DFT results

At the PBE0-D3(BJ) level, the gas-phase reaction AlMe2(NHMe) → AlHMe2 + HN=CH2 (remark: not checked against measurements) shows a reaction enthalpy at 298 K of 213.2 kJ/mol and a reaction entropy at 298 K and 1 bar of 154 J/(mol K).
At the r²SCAN+rVV10 level, a C atom (bonded to O and Ru, and to 2 Ru and Al of the surface; one of 3 alike) of intact adsorbed tricarbonyl(2,3-dimethylbutadiene)ruthenium on RuAl(110) (clean surface) (adsorbed at an areal density of 1.00/nm²) (remark: at best metastable, as a reacted form is lower) shows a bond length C-O of 1.24 Å, a bond length C-Ru of 2.05 Å, a shortest bond length C-Ru (to the surface) of 2.16 Å, a longest bond length C-Ru (to the surface) of 2.21 Å, a bond length C-Al (to the surface) of 2.23 Å and a height above the adsorbate-free surface's top heavy atom of 1.6 Å.
At the rev-vdW-DF2//r²SCAN+rVV10 level, the reaction Ge (second layer) + Si (top layer) → Ge (top layer) + Si (second layer) (direct exchange between the top two layers; the two bonded atoms swap places directly, with no adatom or vacancy to help) on H-passivated Si(001)-(2×1) with +1.5% biaxial in-plane strain (lateral cell area of 2.44 nm²) (remark: not checked against measurements; a bare dimer is flat rather than buckled in some state; on this stretched face a flat dimer may be lower) shows an activation barrier of 3.50 eV and a reverse barrier of 3.39 eV.
According to r²SCAN+rVV10, the reaction SiH4(g) → SiH3* + H* (dissociative adsorption; SiH3 goes to the N atom and H to the Al atom) at two bonded surface atoms (bare Al and bare N) on clean AlN (11-20) (lateral cell area of 1.07 nm²) has a zero-point correction to the activation barrier (from the adsorbed state) of -0.02 eV, a zero-point correction to the transition-state energy (relative to the separated reactants) of 0.06 eV, a zero-point correction to the adsorption energy before reaction of 0.07 eV and a zero-point correction to the reaction energy (from the separated reactants to the product) of 0.06 eV.
At the PBE0-D3(BJ)//ωB97X-D3(BJ) level, the gas-phase dissociative electron attachment e⁻ + Ni(O2CH)2 → Ni(O2CH)⁻ + O2CH (remark: not checked against measurements; a ground state's spin is unsure) shows a thermochemical threshold energy at 0 K of 3.14 eV.
According to r2SCAN, a Ti atom (bonded to 2 O at 1.93 to 2.21 Å and 4 N at 2.02 to 2.25 Å; bonded to the added O; in the electrode's outer plane) at O on N's site (in the electrode's outer plane) in a stack of monoclinic HfO2(010) between TiN(001) electrodes with 3.7 more O per nm² (remark: one small model of the interface) has a Bader charge of Ti (ground state) of 2.06 e.
At the rev-vdW-DF2//r²SCAN+rVV10 level, the etch step *MoI2 + *I → MoI3(g) (the Mo is an adatom, and takes I from the terrace) on I-covered Mo(110) (0.9 I atoms per nm² on the terrace) (A = 1.12 nm² per surface cell) (remark: not checked against measurements; the open-shell product is less sure) shows a reaction energy (to the separated products) of 7.49 eV and a desorption energy of the gaseous product of 7.19 eV.
According to scalar-relativistic PBE0, an isolated neutral Ar–Mo atom pair (zero of energy at infinitely separated atoms, lowest electronic state obtained) (remark: not checked against measurements) has an interaction energy (2 Å apart) of 3.219 eV, an interaction energy (2.2 Å apart) of 1.630 eV, an interaction energy (2.4 Å apart) of 0.864 eV, an interaction energy (2.6 Å apart) of 0.479 eV, an interaction energy (2.8 Å apart) of 0.274 eV and an interaction energy (3 Å apart) of 0.159 eV.
At the r²SCAN+SOC + Boltzmann transport with a constant mean free path level, intermetallic ReGa3 (P42/mnm) (r2SCAN lattice parameters and atomic positions) (remark: the same calculation in r2SCAN missed its lab check) shows an ordinary weak-field Hall coefficient at 295 K (negative if electron-like) (field along a) of 8.36 ×10⁻¹⁰ m³/C, an ordinary weak-field Hall coefficient at 295 K (negative if electron-like) (field along c) of -31.7 ×10⁻¹⁰ m³/C and an ordinary weak-field Hall coefficient at 295 K (negative if electron-like) (averaged over directions) of -4.98 ×10⁻¹⁰ m³/C.
According to HISS, O at an interstitial site in amorphous Ga-Zn oxide (Ga:Zn = 1:1 at. ratio) (site whose relaxed q = 0 state is a peroxy group, bonds in Å: first O to Ga 1.91 and Zn 2.00, second O to Ga 1.89 and Zn 2.32) (remark: a learned potential made the glass; not checked against measurements, and a related check on crystals missed; one site in one model) has a transition level below conduction band (0/-2) of 1.87 eV and a transition level above valence band (0/-2) of 1.99 eV.
According to LAK ΔSCF on r²SCAN geometries, an O atom (neighbours Ga at 1.86 Å (which has 4 O), Zn at 1.95 Å (4 O), Zn at 2.07 Å (2 O), In at 2.43 Å (6 O); 3.3 Å from the defect) at an O vacancy holding one H (charge -1; as H on metal; the missing O was bonded to 2 In and 2 Zn; nearest metals In at 2.2 Å, In at 2.2 Å, Zn at 2.5 Å, Zn at 2.9 Å and Zn at 3.0 Å) in a-InGaZnO (In:Ga:Zn = 2:1:2) (remark: not checked against measurements; a learned potential made the glass; it may ionize in a larger cell; metals trap two of the electrons, and in HSE06 such forms are almost never as stable as charge +1; includes a lasting rearrangement of the glass; without the cell's charged background, about 0.2 eV higher per unit of positive charge) has a core-level O 1s binding-energy shift (relative to its element's mean in the defect-free film) of 0.52 eV.
According to DD-RSH-CAM, interstitial Ta in InAl7N8 (Cm) (an ordered alloy) (remark: a lower state may be missing; this method missed its lab check on levels) has an emission width at 300 K (electron capture at charge +4) of 0.65 eV.
According to r²SCAN+rVV10, free-standing monolayer 1H-WSe2 with a vacancy of one W and three of its Se neighbours (cut from the upper face) (77-atom supercell of the sheet) has a highest filled level relative to the vacuum (upper face) of -5.17 eV and a lowest empty level relative to the vacuum (upper face) of -4.31 eV.
At the rev-vdW-DF2 level, the band of the Si-H stretch of SiH bonded to three Si (2 modes per cell) at the reacting site before the step SiH2Cl2(g) → SiH2Cl* + Cl* (at two bonded surface atoms (bare Si and bare Si)) on otherwise hydrogen-covered silicon (110) face (A_cell = 1.3 nm²) shows a harmonic wavenumber (intensity-weighted mean) of 2069 cm-1.
At the ωB97M-V//ωB97X-D3(BJ) level, the gas-phase dissociative ionization e⁻ + Hf(OMe)4(OH2) → Hf(OMe)4⁺ + H2O + 2 e⁻ (remark: not checked against measurements) shows a thermochemical threshold energy at 0 K of 9.56 eV.
According to HSE06+rVV10 on r²SCAN+rVV10 geometries, one Cu atom on a free-standing 1H-WS2 sheet with a WS3 vacancy complex cut from the top side, three S neighbours of the missing W being absent (remark: not checked against measurements; leaving the opening costs more) has a barrier to pass through the sheet from where it lands (from above) of 0.10 eV and a barrier to pass through the sheet from where it lands (from below) of 0.00 eV.